SrCr₂C₂ (I4/mmm, No. 139), -1% biaxial strain in the (001) plane by r2SCAN => magnetization M 0.8 Bohr magnetons per atom